Simulation summary

formula & system & functional & remark & result \\
\hline
splitting of surface-bound SiOC(CH$_{3}$)(CHC(CH$_{3}$)(O)) into surface-bound acac and one Si adatom on the (10$\bar{1}$1) face of Ru & acac: acetylacetonate & r2SCAN+rVV10//rev-vdW-DF2 & not checked against measurements & reaction energy (each species adsorbed separately) -0.61 eV \\
hydroxylated tetragonal SrTiO3(001), SrO-ended, with 3.3 OH that bridge two Sr and 3.3 lattice OH per nm² & etch step *Sr + *OH + HI(g) → *Sr-I + H2O(g) (HI turning OH into H2O, with its I going to Sr), 1.21 nm² cell & ωB97M-V//r2SCAN+rVV10 & not checked against measurements; the surface is metastable, as it has a lower form & reaction energy (from the separated reactants to the separated products) -1.36 eV \\